Computed values

| compound | space group | case | method | result |
|---|---|---|---|---|
| Sr2HgBiAs | P21/m | - | HSE06 | calculated band gap 0.0 eV |
| Ba3Pd8Ag | R3m, no. 160 | - | r2SCAN | colour CIELAB (L*) 75; colour CIELAB (a*) -4; colour CIELAB (b*) 3; colour CIELAB (C*) 5 |
| CoO2 (cobalt dioxide) | Pbcn, no. 60 | - | r2SCAN+U | interband ε2 (0.5 eV) 8.8; interband ε2 (0.75 eV) 9.6; interband ε2 (1 eV) 14; interband ε2 (1.25 eV) 18; interband ε2 (1.5 eV) 12; interband ε2 (2 eV) 4.3 |
| YMgPt4 | F-43m, no. 216 | - | r2SCAN | absorption of a small sphere in water (400 to 700 nm) 15 μm²/μm³; absorption of a small sphere in water (700 to 1350 nm) 5.5 μm²/μm³ |
| Sc2InSn | P4/mmm, no. 123 | - | r2SCAN | resistivity times mean free path along worst axis 18.1 ×10⁻¹⁶ Ω m² |
| Rb2LiTlTe2 | Ibam, no. 72 | - | r2SCAN+rVV10 | mean Bader charge (Rb) 0.77 e; mean Bader charge (Li) 0.88 e; mean Bader charge (Tl) 0.25 e; mean Bader charge (Te) -1.34 e |
| Ni2MnFe3(PO4)6 | R3, no. 146 | - | r2SCAN+U | states at the Fermi level per eV per atom of its element (Ni 3d) 0.077; states at the Fermi level per eV per atom of its element (Mn 3d) 0.029; states at the Fermi level per eV per atom of its element (Fe 3d) 0.26; states at the Fermi level per eV per atom of its element (P 3p) 0.003; states at the Fermi level per eV per atom of its element (O 2p) 0.31 |
| Sc6GaSe3S2 | C2/m | - | r2SCAN | width of hyperbolic range 0.00 eV; mean interband ε2 from 800 to 2500 nm 17 |
| VNi4Pt4 | P1, no. 1 | - | r2SCAN | resistivity times mean free path along worst axis 15.6 ×10⁻¹⁶ Ω m²; spin polarisation of current 18 % |
| Mg5Sb4 | Cmce | - | r2SCAN | resistivity times mean free path along worst axis 120 ×10⁻¹⁶ Ω m² |
| Ba20RhRu11O48 | Pm, no. 6 | - | r2SCAN | states at the Fermi level 0.13 per eV per atom |
| TaNb3V | C2/m | - | r2SCAN | resistivity times mean free path along worst axis 12.2 ×10⁻¹⁶ Ω m² |
| Al2TeS4 | I4/m | - | r2SCAN | bulk over shear modulus 0.98; longitudinal sound speed 4.18 km/s; transverse sound speed 2.75 km/s; mean sound speed 3.01 km/s; Debye temperature 311 K; minimum lattice thermal conductivity 0.65 W/(m K) |
| FeB4 | P63/mmc | - | r2SCAN | colour CIELAB (L*) 73; colour CIELAB (a*) -2; colour CIELAB (b*) 8; colour CIELAB (C*) 8 |
| Ru2I5Cl | Amm2, no. 38 | 99Ru Mössbauer parameters | r2SCAN+rVV10 | isomer shift against Ru metal (Ru) -0.69 mm/s; quadrupole coupling (Ru) 1.11 mm/s; field gradient Vzz (Ru) 14.3 ×10²¹ V/m²; field gradient's asymmetry (Ru) 0.11 |
| SrMnRuAs2 | I-4m2, no. 119 | 99Ru Mössbauer parameters | r2SCAN | isomer shift against Ru metal (Ru) -0.50 mm/s; quadrupole coupling (Ru) 0.19 mm/s; field gradient Vzz (Ru) 2.51 ×10²¹ V/m²; field gradient's asymmetry (Ru) 0.20 |